[HSE] K4AsP3H4 [No. 1] (remark: doubtful: it includes the strain energy of another functional's geometry): energy of mixing from KPH and KAsH in the P1 structure = 3.056 meV/atom